Q: What does r2SCAN+rVV10//rev-vdW-DF2 give for an adlayer of iPr-amd on Al/Ni-terminated NiAl(110) (1.64 nm² cell, iPr-amd: N,N'-diisopropylacetamidinate) (remark: not checked against measurements)?
A: The average formation energy ΔE_form per adsorbed species at 0.6 adsorbates/nm², with gaseous CH4, NH3 and H2 as references is 6.24 eV, the average formation energy ΔE_form per adsorbed species at 1.2 adsorbates/nm², with gaseous CH4, NH3 and H2 as references is 6.27 eV and the average formation energy ΔE_form per adsorbed species at 1.8 adsorbates/nm², with gaseous CH4, NH3 and H2 as references is 6.57 eV.

Task: estimate the B2GP-PLYP-D3(BJ)//ωB97X-D3(BJ) result for gaseous OsF2 (name: osmium difluoride) (remark: the triplet is spin-contaminated, so the true gap may differ much).
Answer: spin-state splitting E_triplet − E_quintet (no ZPE) 0.57 eV

Q: What does rev-vdW-DF2 give for atomic H adsorbed on Mo(110) precovered with 23.2 B per nm² (1.12 nm² cell)?
A: The shortest adsorbate-to-substrate H–B bond distance is 1.21 Å.

Q: What does GGA-PBEsol give for an isolated Ru adatom at the B-type step of Ru(0001), triangular microfacet, with every third step-edge site occupied by Sb (remark: the adatom is metastable, as it's lower once it enters or rearranges the surface; functionals disagree on its spin; the added element's arrangement is assumed)?
A: The distance to the nearest Ru atom at the step's foot is 2.45 Å, the q_Bader at the step foot is -0.06 e and the absolute value of the Hirshfeld magnetic moment at the step's foot is 0.00 Bohr magnetons.

Q: What does rev-vdW-DF2 give for cyclo[CH2CH2CH2CH2CH2CH2CH2CH]* → cyclo[CH2CH2CH2CH2CH2CH2CHCH]* + H* on Si-terminated PtSi(011) (b < a < c)?
A: The TS C···H distance (bond cleavage) is 1.89 Å, the TS imaginary mode frequency with a frozen slab (absolute value) is 517 cm-1, the net Bader charge on the adsorbate in the activated complex is -0.71 e and the ZPE(TS) − ZPE(reactant state) is -0.19 eV.

Q: What does PBEsol on r2SCAN+rVV10 geometries give for a short-circuited RhAl(110)/Hf0.5Zr0.5O2(001)/RhAl(110) capacitor with a ferroelectric Pca2_1 film (8 cation planes thick, ordered alloy, CsCl-type RhAl strained to fit the film, abrupt single-domain model, polarization counted from cubic fluorite, polarized from bottom to top, with one O moved from the film's outermost layer into the electrode at the top interface, one per 79 Å², neutral cell) (remark: not checked against measurements; an electrode reconstructed; the defect is spread over several sites; an unfinished lab check has two electrodes in the wrong order)?
A: The energy to transfer that O atom into the electrode is 2.89 eV.

Task: estimate the r²SCAN result for orthorhombic nickel monosilicide in Pnma (MnP prototype, b < a < c setting, [011] tensile loading, other stresses relaxed to zero) (remark: the structure may change to another form before the highest stress).
Answer: energy relative to the unstrained structure at 8.8% tensile strain 45.0 meV atom⁻¹, energy relative to the unstrained structure at 9.4% tensile strain 49.4 meV atom⁻¹, energy relative to the unstrained structure at 10% tensile strain 53.5 meV atom⁻¹, energy relative to the unstrained structure at 11.2% tensile strain 62.2 meV atom⁻¹, energy relative to the unstrained structure at 11.9% tensile strain 66.6 meV atom⁻¹ and energy relative to the unstrained structure at 12.5% tensile strain 71.2 meV atom⁻¹

Task: estimate the r2SCAN+rVV10 result for antipolar orthorhombic ZrO2 (Pbca) with 6.25 cat.% Y, 3.12 cat.% Ce and charge-compensating oxygen vacancies (1.56% of O sites) (fully relaxed, single Zr29Y2CeO63 SQS).
Answer: smallest of the three pseudocubic lattice parameters 5.070 Å, intermediate pseudocubic lattice parameter 5.131 Å and longest pseudocubic axis 5.277 Å

Task: estimate the HSE06 on r2SCAN geometries result for an O atom (bonded to 1 In, 1 Ga and 1 Zn; 3.12 Å from the defect) at interstitial H (charge +1; as a hydroxyl; nearest metals Ga at 2.4 Å, Zn at 2.4 Å, Zn at 2.6 Å, Zn at 2.9 Å and Zn at 3.2 Å) in amorphous InGaZnO4 cooled from the melt at 270 K/ps (remark: such values missed their lab check; a learned potential made the glass).
Answer: NQCC C_Q for ¹⁷O -5.64 MHz

Q: What does RPBE//r2SCAN+rVV10 give for the reaction GeH4(g) → GeH3* + H* (dissociative adsorption) at the two atoms of the upper terrace's last dimer (bare Si and bare Si) on otherwise H-covered Si(001)-2×1 with rebonded SB steps (4.73 nm² cell) (remark: not checked against measurements)?
A: The adsorption energy of the reactant before it reacts (negative values mean binding) is 0.06 eV and the overall reaction energy, from the separated reactants to the product is -1.91 eV.

Task: estimate the harmonic transition-state theory on RPBE//rev-vdW-DF2 result for the dissociation of adsorbed SiCl2 to adsorbed SiCl and Cl on Sc/Si-terminated ScSi(010) (unit cell with c < a < b) (remark: the program warned about an electronic state; a bond is so stretched that an adsorbate may be little more than its pieces; the barrier may be far too high, as the path may not begin at the reactant's lowest pose; only an estimate, as no saddle converged).
Answer: log10 of the reverse reaction rate per site in s⁻¹ at unit coverages and 300 °C -2.0

Task: estimate the r²SCAN result for interstitial hydrogen in amorphous indium gallium zinc oxide (In:Ga:Zn = 1:1:4) (E_F − E_CBM = 0, Δμ = 0 with respect to ½H2) (remark: a learned potential made the glass; not checked against measurements; some of its traps are shallow in r2SCAN, and may ionise in a larger cell).
Answer: std. dev. of formation energy over sites, q = -1 0.39 eV

Task: estimate the transition-state theory on optB88-vdW//r2SCAN+rVV10 result for the reaction Mo(CO)6 → MoC6O6(NH2)* (in which the surface's Si-N bond parts, with what it took from the surface in brackets) at a full inhibitor layer of acetylacetone (enol) (bound by Hacac + NH2* → C5H7O2* + NH3; 3.4 per nm²), less one molecule per cell, on amorphous Si3N4 with 4.3×10¹⁴ cm⁻² NH2 and 4.3×10¹⁴ cm⁻² NH (supercell area 1.16 nm², p_gas = 10 Pa) (remark: not checked against measurements; an unconfirmed saddle; its edge-sharing tetrahedra may be unusually reactive; one patch of a glass that a learned potential made; the slab has a lower form; with estimated vibrations).
Answer: log10[k(250 °C)/s⁻¹] for the adsorbed precursor state reacting -3.9

Task: estimate the HISS result for a Si dangling bond (backed by two Si and one Ge, a centre of the Pb family) near the interface of SiO2 on Si0.75Ge0.25(001) strained to Si (0.9 Å into the Si0.75Ge0.25 from interface 1, total charge 0, reaction: Si• + NH3 → Si-NH2 + H) (remark: one path at one site in one model; the bonds that change differ from those named; the released atom ends up bonded, not free; may include a change elsewhere in the stack; the products have a lower arrangement; not checked against measurements).
Answer: E_FS − E(DB⁰) − E(NH3, gas) 0.15 eV

Q: What does transition-state theory on r2SCAN+rVV10 give for the reaction O-H* + HfCp(NMe2)3 → O-Hf(C5H5)(NMe2)2* + HNMe2 (HfCp(NMe2)3 = (cyclopentadienyl)tris(dimethylamido)hafnium) at a full inhibitor layer of CF3COOH (bound by CF3COOH + OH* → C2O2F3* + H2O; 4.2 per nm²) on a-HfO2 with a surface OH coverage of 6.7 per nm² (supercell area 1.19 nm², p_gas = 10 Pa) (remark: not checked against measurements; a surface atom is drawn up, over an unknown barrier; an unconfirmed saddle; one patch of a glass that a learned potential made; with estimated vibrations)?
A: The lg(r_net / s⁻¹) per site, competing pathways excluded, T = 150 °C is -16.9, the lg(r_net / s⁻¹) per site, competing pathways excluded, T = 250 °C is -14.6 and the lg(r_net / s⁻¹) per site, competing pathways excluded, T = 350 °C is -13.0.

Task: estimate the HSE06//r2SCAN+rVV10 result for HBr-modified α-Al2O3(0001) (5.1 molecules/nm² adsorbed on the bare surface) (simulation cell with a 1.37 nm² cross-section parallel to the surface).
Answer: E_VBM − E_vac for the upper half of the slab -8.45 eV and LUMO level of the upper half of the slab relative to vacuum -2.23 eV

Task: estimate the r2SCAN with semicore states result for a Ga atom (bonded to 4 O at 1.81 to 1.92 Å) (the lower in coupling of 2 such) in amorphous gallium zinc oxide with an atomic Ga:Zn ratio of 1:2 (pristine structure from quench run 1) (remark: such values missed their lab check; a learned potential made the glass; the sign means little, as η is near 1).
Answer: ⁷¹Ga C_Q -27.7 MHz

Task: estimate the CCSD(T)//PBE0-D3(BJ) result for the gas-phase reaction TaCl2(NH2)3 → TaCl2(NH2)2 + NH2 (remark: not checked against measurements).
Answer: bond dissociation enthalpy, ΔH_298 354.7 kJ mol⁻¹

Task: estimate the r2SCAN-D4//PBE0-D3(BJ) result for the gas-phase reaction Rh(thd)(CO)2 → Rh(CO)2 + thd (thd: 2,2,6,6-tetramethyl-3,5-heptanedionato) (remark: not checked against measurements).
Answer: bond dissociation enthalpy, ΔH_298 419.7 kJ mol⁻¹

Task: estimate the r²SCAN result for an O vacancy near the interface of SiO2 on the (0001) and (000-1) faces of 4H-SiC (0.4 Å into the amorphous SiO2 from interface 2, the C face, (000-1), of 4H-SiC against SiO2, total charge 0, reaction: Si-C + H2O → Si-OH + H-C) (remark: one path at one site in one model; not checked against measurements).
Answer: relative energy of the initial state (zero: separated neutral site and H2O gas molecule) 0.98 eV, TS energy referenced to the separated reactants, neutral site and gas-phase H2O 1.19 eV and FS energy referenced to the separated reactants, neutral site and gas-phase H2O -1.94 eV

Task: estimate the LAK on r2SCAN geometries result for a Ga atom (with a share of the trapped electrons; neighbours O at 1.94, 1.95, 1.97 and 2.19 Å; nearest metal In at 2.81 Å; 1.69 Å from the defect) at an O vacancy holding one H (charge -1; as H on metal; the missing O was bonded to 3 In and 1 Zn; nearest metals Ga at 1.7 Å, In at 1.7 Å, In at 2.5 Å, In at 2.9 Å and Zn at 3.2 Å) in amorphous oxide with a metal composition of In:Ga:Zn = 4:1:1 (remark: such values missed their lab check; a learned potential made the glass; metals trap two of the electrons, and in HSE06 such forms are almost never as stable as charge +1; the sign means little, as η is near 1).
Answer: ⁷¹Ga C_Q -9.7 MHz and asymmetry parameter η of the electric field gradient tensor 0.97

Task: estimate the r2SCAN+rVV10 result for Ti-doped monoclinic Hf0.5Zr0.5O2 (P21/c) with 6.25% of cation sites substituted (+3% biaxial strain relative to the polar phase's (001) plane, lowest-energy orientation for this phase, one Hf15Zr15Ti2O64 SQS cell) (remark: not checked against measurements).
Answer: smallest of the three pseudocubic lattice parameters 5.076 Å, intermediate pseudocubic lattice parameter 5.169 Å and longest pseudocubic axis 5.400 Å

Task: estimate the optB88-vdW//rev-vdW-DF2 result for N(CH3)2/δ-Ni2Si(100), Ni-terminated surface (lattice constants c > a > b) (1.05 nm² of surface per periodic cell) (remark: not checked against measurements; the surface itself rearranges; a forced packing, past saturation).
Answer: average formation energy ΔE_form per adsorbed species at 7.6 adsorbates/nm², with gaseous CH4, NH3 and H2 as references 2.45 eV

Q: What does DD-r2SCAN give for the point defect Li_Ga in gallium monoarsenide (global-minimum configuration found for each charge state)?
A: The relaxation volume for q = -2, E_F at the VBM is 0.2 Å³, the relaxation volume in charge state -2 with the Fermi level at the conduction band minimum is -36.3 Å³, the ∂E^f/∂ε_biax, (001) plane, tensile ε > 0, q = -2, E_F = VBM is -1 meV/% and the slope of defect formation energy vs. tensile strain, uniaxial stress along [110], charge -2, Fermi level at the valence band edge is 0 meV/%.